Computed values

- β-Si3N4 (space group P6_3/m), Be dopant on a Si site (Be_Si), each chemical potential set to the energy per atom of the pure element: r2SCAN with HSE06 band edges (remark: not checked against measurements) formation energy with the Fermi level at midgap 0.84 eV, lowest-formation-energy charge state at midgap -2 e
- ferroelectric LiTaO3 (space group R3c), La on Ta's site, with the pure elements as reservoirs: rev-vdW-DF2 with HSE06 band edges (remark: not converged with the cell's size; not checked against measurements) formation energy with the Fermi level at midgap 2.77 eV, lowest-formation-energy charge state at midgap -2 e
- 2H-MoS2 (space group P6_3/mmc), Ce dopant on a Mo site (Ce_Mo), each chemical potential set to the energy per atom of the pure element: r2SCAN+rVV10 with HSE06 band edges (remark: not checked against measurements) formation energy with the Fermi level at midgap 0.54 eV, lowest-formation-energy charge state at midgap -1 e
- baddeleyite (ZrO2), Pb dopant on a Zr site (Pb_Zr), each chemical potential set to the energy per atom of the pure element: rev-vdW-DF2 with HSE06 band edges (remark: not checked against measurements) formation energy with the Fermi level at midgap 8.50 eV, lowest-formation-energy charge state at midgap 0.00 e
- ZnInGaO4 (space group R3m), Co on Zn's site, with the pure elements as reservoirs: r2SCAN with HSE06 band edges (remark: not checked against measurements) formation energy with the Fermi level at midgap 0.49 eV, lowest-formation-energy charge state at midgap 1 e
- alpha-Ga2O3 (space group R-3c), Na in an interstitial position (Na_i), each chemical potential set to the energy per atom of the pure element: rev-vdW-DF2 with HSE06 band edges (remark: a lower state may be missing; not checked against measurements) formation energy with the Fermi level at midgap 0.67 eV, lowest-formation-energy charge state at midgap 1 e
- C (space group Fd-3m), B substitutional (B_C), each chemical potential set to the energy per atom of the pure element: rev-vdW-DF2 with HSE06 band edges (remark: not checked against measurements) formation energy with the Fermi level at midgap -0.65 eV, lowest-formation-energy charge state at midgap -1 e
- B-Ta2O5 (space group C2/c), Ti on Ta's site, with the pure elements as reservoirs: r2SCAN with HSE06 band edges (remark: not checked against measurements) formation energy with the Fermi level at midgap 0.82 eV, lowest-formation-energy charge state at midgap -1 e